Simulation summary

CHC* on CO-precovered Ru(0001), 3.9 CO nm⁻², 1.02 nm² of surface per periodic cell by rev-vdW-DF2 -> shortest bond from adsorbate C to surface Ru 1.97 Å, C-C bond length within the adsorbate 1.40 Å, C-H bond length within the adsorbate 1.09 Å
SiClOC(CH3)(CHC(CH3)(O)) adsorbed on Ru/Si-terminated CsCl-type RuSi(110) by rev-vdW-DF2 -> shortest bond from adsorbate C to surface Ru 2.25 Å, shortest bond from adsorbate O to surface Si 1.70 Å, shortest bond from adsorbate Si to surface Ru 2.38 Å, shortest bond from adsorbate Si to surface Si 2.74 Å, longest C-C bond length within the adsorbate 1.52 Å, longest C-O bond length within the adsorbate 1.44 Å